Computed values

At the r2SCAN + SOC level, negative charge carriers (e⁻) in Ba$_2$TaO$_3$N [Cmcm] shows a 900 K Seebeck coefficient when doped to 1e+18 carriers per cubic centimeter of -575 μV K⁻¹, a 900 K Seebeck coefficient when doped to 1e+19 carriers per cubic centimeter of -377 μV K⁻¹ and a 900 K Seebeck coefficient when doped to 1e+20 carriers per cubic centimeter of -181 μV K⁻¹.
At the r2SCAN level, SrZnAsF [P4/nmm] (for T = 300 K) shows a cubic anharmonic force as a percentage of the harmonic force at classical thermal displacements of 22, a four-phonon percentage of the total scattering rate of heat-carrying phonons of 7 and a wave-like tunneling share of κ$_L$ in percent of 4.
According to r2SCAN, ordered MgTe$_{0.5}$Se$_{0.5}$ [P3m1] has a NLO coefficient d$_{powder}$ of 2.77 pm/V, a largest nonlinear optical coefficient d with fundamental and second harmonic polarised in the same direction of 4.16 pm/V and a Miller's ratio of 0.056 pm/V.
According to HSE06 + SOC, negative charge carriers (e⁻) in Mg$_3$Se$_2$S [Immm] has a peak τ-scaled power factor σS²/τ at room temperature of 7.2 ×10¹⁰ W/(m K² s), a peak τ-scaled power factor σS²/τ at 600 K of 20 ×10¹⁰ W/(m K² s) and a peak τ-scaled power factor σS²/τ at 900 K of 36 ×10¹⁰ W/(m K² s).